First-principles data

formula, case, functional, remark, result
SiHF* dissociation to SiH* + F* over the Ru/Si-terminated CsCl-type RuSi(110) slab, -, harmonic transition-state theory on RPBE//rev-vdW-DF2, the saddle has no imaginary mode on a rigid slab, "200 °C forward rate constant, log10(k/s⁻¹) 4.2; 300 °C forward rate constant, log10(k/s⁻¹) 5.6; 400 °C forward rate constant, log10(k/s⁻¹) 6.6; log10 of the reverse rate constant in s⁻¹ at 300 °C, per site at unit coverages 12.2"
reaction H2* + F* → HF* + H* on Mo(111), -, harmonic transition-state theory on RPBE//rev-vdW-DF2, "only an estimate, as no saddle converged", "log₁₀(k_1/s⁻¹), forward step, per site with θ = 1 for each adsorbed reactant, T = 200 °C 5.7; log₁₀(k_1/s⁻¹), forward step, per site with θ = 1 for each adsorbed reactant, T = 300 °C 7.0; log₁₀(k_1/s⁻¹), forward step, per site with θ = 1 for each adsorbed reactant, T = 400 °C 7.9; log10 of the reverse rate constant in s⁻¹ at 300 °C, per site at unit coverages 12.8"
decomposition CH3CHCHC* → CH2CHCHC* + H* over Al-terminated γ-TiAl(110), -, harmonic transition-state theory on optB88-vdW//rev-vdW-DF2, the same calculation in rev-vdW-DF2 missed its lab check on barriers, "200 °C forward rate constant, log10(k/s⁻¹) 0.9; 300 °C forward rate constant, log10(k/s⁻¹) 2.9; 400 °C forward rate constant, log10(k/s⁻¹) 4.3; log10 of the reverse rate constant in s⁻¹ at 300 °C, per site at unit coverages 1.5"
reaction CN* → C* + N* on Al/Ni-terminated NiAl(110) precovered with 10.7 O per nm², surface cell area 0.94 nm², harmonic transition-state theory on rev-vdW-DF2, this method missed its lab check on clean surfaces' barriers; the surface itself rearranges, "200 °C forward rate constant, log10(k/s⁻¹) -8.6; 300 °C forward rate constant, log10(k/s⁻¹) -4.9; 400 °C forward rate constant, log10(k/s⁻¹) -2.3; log10 of the reverse rate constant in s⁻¹ at 300 °C, per site at unit coverages -4.5"
"loss of one H atom from adsorbed CH3NC(CH3)NCH2 to the Ru(0001) surface, leaving CH3NC(CH3)NCH* and H*", -, harmonic transition-state theory on optB88-vdW//rev-vdW-DF2, the same calculation in rev-vdW-DF2 missed its lab check on barriers, "200 °C forward rate constant, log10(k/s⁻¹) 8.4; 300 °C forward rate constant, log10(k/s⁻¹) 9.2; 400 °C forward rate constant, log10(k/s⁻¹) 9.8; log10 of the reverse rate constant in s⁻¹ at 300 °C, per site at unit coverages 7.3; log10 of the reactive sticking coefficient at 300 °C 0.0"
reaction RhO(chd)* → Rh(chd)* + O* on Rh(111), "chd: 1,3-cyclohexadiene", harmonic transition-state theory on optB88-vdW//rev-vdW-DF2, the same calculation in rev-vdW-DF2 missed its lab check on barriers, "200 °C forward rate constant, log10(k/s⁻¹) 11.6; 300 °C forward rate constant, log10(k/s⁻¹) 11.8; 400 °C forward rate constant, log10(k/s⁻¹) 11.9; log10 of the reverse rate constant in s⁻¹ at 300 °C, per site at unit coverages 10.2"
the reaction TiCl4* → TiCl3* + Cl* on Si-terminated C54-TiSi2(111) precovered with 5.9 Cl per nm², 1.36 nm² cell, harmonic transition-state theory on r²SCAN+rVV10//rev-vdW-DF2, "the same calculation in rev-vdW-DF2 missed its lab check on clean surfaces' barriers; the surface itself rearranges; the layer rearranges into a higher form than its reference, and a lower one may exist; may be too fast, as any rise to the separated fragments isn't counted", "200 °C forward rate constant, log10(k/s⁻¹) 5.3; 300 °C forward rate constant, log10(k/s⁻¹) 6.6; 400 °C forward rate constant, log10(k/s⁻¹) 7.6"
"loss of one H atom from adsorbed CHCC to the Ni(111) surface, leaving CCC* and H*", -, harmonic transition-state theory on optB88-vdW//rev-vdW-DF2, the same calculation in rev-vdW-DF2 missed its lab check on barriers, "200 °C forward rate constant, log10(k/s⁻¹) 1.6; 300 °C forward rate constant, log10(k/s⁻¹) 3.7; 400 °C forward rate constant, log10(k/s⁻¹) 5.2; log10 of the reverse rate constant in s⁻¹ at 300 °C, per site at unit coverages 6.6"
splitting of CHCHC* into CHC* + CH* on the mixed aluminum/scandium-terminated Al3Sc(111) surface, -, harmonic transition-state theory on r²SCAN+rVV10//rev-vdW-DF2, the same calculation in rev-vdW-DF2 missed its lab check on barriers; the saddle has no imaginary mode on a rigid slab, "200 °C forward rate constant, log10(k/s⁻¹) -0.2; 300 °C forward rate constant, log10(k/s⁻¹) 2.3; 400 °C forward rate constant, log10(k/s⁻¹) 4.0; log10 of the reverse rate constant in s⁻¹ at 300 °C, per site at unit coverages 4.5"
dissociation of adsorbed cyclo[CH(O)CH2CH2CHCHCH2CH2CH] into cyclo[C(O)CH2CH2CHCHCH2CH2CH]* and H* on Cu(111), -, harmonic transition-state theory on rev-vdW-DF2, this method missed its lab check on barriers, "200 °C forward rate constant, log10(k/s⁻¹) 7.3; 300 °C forward rate constant, log10(k/s⁻¹) 8.3; 400 °C forward rate constant, log10(k/s⁻¹) 9.0; log10 of the reverse rate constant in s⁻¹ at 300 °C, per site at unit coverages 4.1"
CH2CN* → CH2* + CN* over Ni-terminated δ-Ni2Si (100) (b < a < c), -, harmonic transition-state theory on optB88-vdW//rev-vdW-DF2, the same calculation in rev-vdW-DF2 missed its lab check on barriers, "200 °C forward rate constant, log10(k/s⁻¹) 0.9; 300 °C forward rate constant, log10(k/s⁻¹) 2.9; 400 °C forward rate constant, log10(k/s⁻¹) 4.3; log10 of the reverse rate constant in s⁻¹ at 300 °C, per site at unit coverages 6.0"
decomposition of adsorbed SiI2N(C(CH3)(NCH3))(CH3) to adsorbed Me-amd and SiI2 on Si-terminated IrSi(011) (lattice parameters b < a < c), "Me-amd: N,N'-dimethylacetamidinate", harmonic transition-state theory on optB88-vdW//rev-vdW-DF2, the same calculation in rev-vdW-DF2 missed its lab check on barriers, "200 °C forward rate constant, log10(k/s⁻¹) 5.6; 300 °C forward rate constant, log10(k/s⁻¹) 6.7; 400 °C forward rate constant, log10(k/s⁻¹) 7.5; log10 of the reverse rate constant in s⁻¹ at 300 °C, per site at unit coverages 3.9"
the reaction CO* → C* + O* on Si-terminated NbSi2(10-12), -, harmonic transition-state theory on RPBE//rev-vdW-DF2, -, "200 °C forward rate constant, log10(k/s⁻¹) -3.0; 300 °C forward rate constant, log10(k/s⁻¹) -0.5; 400 °C forward rate constant, log10(k/s⁻¹) 1.3; log10 of the reactive sticking coefficient at 300 °C -7.7"
the reaction CH3NH2* → CH2NH2* + H* on Si-terminated tetragonal MoSi2(112), -, harmonic transition-state theory on RPBE//rev-vdW-DF2, "the barrier may be too low, as DFT didn't follow the whole path", "200 °C forward rate constant, log10(k/s⁻¹) -3.0; 300 °C forward rate constant, log10(k/s⁻¹) -0.1; 400 °C forward rate constant, log10(k/s⁻¹) 1.9; log10 of the reverse rate constant in s⁻¹ at 300 °C, per site at unit coverages 0.8; log10 of the reactive sticking coefficient at 300 °C -11.1"
the reaction Ti(NH)Br3* + H* → Ti(NH)Br2* + HBr* on N/Ti-terminated TiN(100), -, harmonic transition-state theory on optB88-vdW//rev-vdW-DF2, the same calculation in rev-vdW-DF2 missed its lab check on barriers; freeing the products takes more than this barrier; a reactant or product has no intact minimum, "log₁₀(k_1/s⁻¹), forward step, per site with θ = 1 for each adsorbed reactant, T = 200 °C -6.3; log₁₀(k_1/s⁻¹), forward step, per site with θ = 1 for each adsorbed reactant, T = 300 °C -2.8; log₁₀(k_1/s⁻¹), forward step, per site with θ = 1 for each adsorbed reactant, T = 400 °C -0.3"
reaction TiI4* + AlH3* → AlH3I* + TiI3* on the Al-terminated Al3Ti(110) surface, -, harmonic transition-state theory on rev-vdW-DF2, this method missed its lab check on barriers; no saddle was found on the path, "log₁₀(k_1/s⁻¹), forward step, per site with θ = 1 for each adsorbed reactant, T = 200 °C 7.9; log₁₀(k_1/s⁻¹), forward step, per site with θ = 1 for each adsorbed reactant, T = 300 °C 9.0; log₁₀(k_1/s⁻¹), forward step, per site with θ = 1 for each adsorbed reactant, T = 400 °C 9.8; log10 of the reverse rate constant in s⁻¹ at 300 °C, per site at unit coverages 7.4"
the reaction Mo(N(CH3)2)4(NH)* → Mo(N(CH3)2)4* + NH* on Mo/N-terminated β-Mo2N(001), -, harmonic transition-state theory on optB88-vdW//rev-vdW-DF2, the same calculation in rev-vdW-DF2 missed its lab check on barriers, "200 °C forward rate constant, log10(k/s⁻¹) 0.8; 300 °C forward rate constant, log10(k/s⁻¹) 3.0; 400 °C forward rate constant, log10(k/s⁻¹) 4.5; log10 of the reverse rate constant in s⁻¹ at 300 °C, per site at unit coverages 4.6"
the reaction SiH2I* → SiHI* + H* on Si-terminated Mo5Si3(110), -, harmonic transition-state theory on rev-vdW-DF2, this method missed its lab check on barriers, "200 °C forward rate constant, log10(k/s⁻¹) 6.0; 300 °C forward rate constant, log10(k/s⁻¹) 7.3; 400 °C forward rate constant, log10(k/s⁻¹) 8.2; log10 of the reverse rate constant in s⁻¹ at 300 °C, per site at unit coverages 6.0"
CHCHC(a) → CHC(a) + CH(a) on the iridium (211) surface, -, harmonic transition-state theory on r²SCAN+rVV10//rev-vdW-DF2, the same calculation in rev-vdW-DF2 missed its lab check on barriers, "200 °C forward rate constant, log10(k/s⁻¹) -0.8; 300 °C forward rate constant, log10(k/s⁻¹) 1.6; 400 °C forward rate constant, log10(k/s⁻¹) 3.4; log10 of the reverse rate constant in s⁻¹ at 300 °C, per site at unit coverages -1.1"
SiBr2Cl* → SiBr2* + Cl* on Si-terminated TiSi(210) (b < c < a), -, harmonic transition-state theory on optB88-vdW//rev-vdW-DF2, the same calculation in rev-vdW-DF2 missed its lab check on barriers, "200 °C forward rate constant, log10(k/s⁻¹) 10.8; 300 °C forward rate constant, log10(k/s⁻¹) 11.1; 400 °C forward rate constant, log10(k/s⁻¹) 11.4; log10 of the reverse rate constant in s⁻¹ at 300 °C, per site at unit coverages 9.1"
CH3CH2CH3(ads) → CH3CH2CH2(ads) + H(ads) on Al-terminated Al3Ta(110), -, harmonic transition-state theory on r²SCAN+rVV10//rev-vdW-DF2, the same calculation in rev-vdW-DF2 missed its lab check on barriers, "200 °C forward rate constant, log10(k/s⁻¹) -4.8; 300 °C forward rate constant, log10(k/s⁻¹) -1.9; 400 °C forward rate constant, log10(k/s⁻¹) 0.1; log10 of the reverse rate constant in s⁻¹ at 300 °C, per site at unit coverages 3.7; log10 of the reactive sticking coefficient at 300 °C -14.6"
reaction Ni(Me-amd)* + H* → Ni* + HMe-amd* on Ni/Si-terminated NiSi(111), "HMe-amd: N,N'-dimethylacetamidine, Me-amd: N,N'-dimethylacetamidinate", harmonic transition-state theory on RPBE//rev-vdW-DF2, "the saddle is only one stage's, and another may be higher; DFT didn't follow the whole path", "log₁₀(k_1/s⁻¹), forward step, per site with θ = 1 for each adsorbed reactant, T = 200 °C -3.4; log₁₀(k_1/s⁻¹), forward step, per site with θ = 1 for each adsorbed reactant, T = 300 °C -0.5; log₁₀(k_1/s⁻¹), forward step, per site with θ = 1 for each adsorbed reactant, T = 400 °C 1.5; log10 of the reverse rate constant in s⁻¹ at 300 °C, per site at unit coverages 7.3"
the reaction AlH(CH3)2Cl* + RuCl(CO)3* → Al(CH3)2Cl* + RuHCl(CO)3* on Al-terminated RuAl(100), -, harmonic transition-state theory on r²SCAN+rVV10//rev-vdW-DF2, "the same calculation in rev-vdW-DF2 missed its lab check on barriers; no saddle, as the path falls straight to the products", "log₁₀(k_1/s⁻¹), forward step, per site with θ = 1 for each adsorbed reactant, T = 200 °C -0.2; log₁₀(k_1/s⁻¹), forward step, per site with θ = 1 for each adsorbed reactant, T = 300 °C 2.1; log₁₀(k_1/s⁻¹), forward step, per site with θ = 1 for each adsorbed reactant, T = 400 °C 3.7; log10 of the reverse rate constant in s⁻¹ at 300 °C, per site at unit coverages 5.8"
"loss of one H atom from adsorbed CH2CH2OH to the Co(0001) surface, leaving CHCH2OH* and H*", -, harmonic transition-state theory on RPBE//rev-vdW-DF2, -, "200 °C forward rate constant, log10(k/s⁻¹) 8.6; 300 °C forward rate constant, log10(k/s⁻¹) 9.4; 400 °C forward rate constant, log10(k/s⁻¹) 10.0; log10 of the reverse rate constant in s⁻¹ at 300 °C, per site at unit coverages 7.9"
the reaction Cu(dmap)* → Cu(CH3N(CH3)CH2CH(CH2)O)* + H* on Al-terminated θ-CuAl2(001), dmap: 1-dimethylamino-2-propoxide, harmonic transition-state theory on optB88-vdW//rev-vdW-DF2, the same calculation in rev-vdW-DF2 missed its lab check on barriers, "200 °C forward rate constant, log10(k/s⁻¹) -2.7; 300 °C forward rate constant, log10(k/s⁻¹) 0.0; 400 °C forward rate constant, log10(k/s⁻¹) 2.0; log10 of the reverse rate constant in s⁻¹ at 300 °C, per site at unit coverages 0.1"
surface reaction MoOCl4* + H* → MoOCl3* + HCl* on the Si-terminated Mo3Si(110) surface, -, harmonic transition-state theory on r²SCAN+rVV10//rev-vdW-DF2, "the same calculation in rev-vdW-DF2 missed its lab check on barriers; the saddle is only one stage's, and another may be higher; DFT didn't follow the whole path", "log₁₀(k_1/s⁻¹), forward step, per site with θ = 1 for each adsorbed reactant, T = 200 °C 3.1; log₁₀(k_1/s⁻¹), forward step, per site with θ = 1 for each adsorbed reactant, T = 300 °C 5.1; log₁₀(k_1/s⁻¹), forward step, per site with θ = 1 for each adsorbed reactant, T = 400 °C 6.5; log10 of the reverse rate constant in s⁻¹ at 300 °C, per site at unit coverages 7.7"
reaction Rh(CH3C(O)CC(CH3)O)(acac)2* → Rh(acac)2* + CH3C(O)CC(CH3)O* on Al/Rh-terminated RhAl(110), acac: acetylacetonate, harmonic transition-state theory on RPBE//rev-vdW-DF2, "the surface itself rearranges; close to its periodic image, so may depend on the cell's size; the barrier may be too low, as DFT didn't follow the whole path; the barrier may be far too high, as the path may not begin at the reactant's lowest pose; the saddle is mainly another motion than the bond's breaking", "200 °C forward rate constant, log10(k/s⁻¹) 13.0; 300 °C forward rate constant, log10(k/s⁻¹) 13.1; 400 °C forward rate constant, log10(k/s⁻¹) 13.1"
the reaction WCl6* + Al* → WCl5* + AlCl* on W(110), -, harmonic transition-state theory on RPBE//rev-vdW-DF2, a lower minimum lies just before the saddle; the saddle is mainly another motion than the bond's breaking; further bonds break past the saddle, "log₁₀(k_1/s⁻¹), forward step, per site with θ = 1 for each adsorbed reactant, T = 200 °C 12.2; log₁₀(k_1/s⁻¹), forward step, per site with θ = 1 for each adsorbed reactant, T = 300 °C 12.2; log₁₀(k_1/s⁻¹), forward step, per site with θ = 1 for each adsorbed reactant, T = 400 °C 12.2"
the reaction SiH3N(C(CH3)(NCH(CH3)2))(CH(CH3)2)* → iPr-amd* + SiH3* on Co/Si-terminated CoSi(100), "iPr-amd: N,N'-diisopropylacetamidinate", harmonic transition-state theory on RPBE//rev-vdW-DF2, "a lower path, on which other bonds change too, may exist; it probably has a faster way to split", "200 °C forward rate constant, log10(k/s⁻¹) -5.8; 300 °C forward rate constant, log10(k/s⁻¹) -2.6; 400 °C forward rate constant, log10(k/s⁻¹) -0.4; log10 of the reverse rate constant in s⁻¹ at 300 °C, per site at unit coverages -10.0; log10 of the reactive sticking coefficient at 300 °C -21.1"